Calculated properties

Compound; Theory; Cohesion energy calculated with SO coupling [eV/atom]
LiNbO3-type LiO₃Os; r2SCAN meta-GGA; 5.10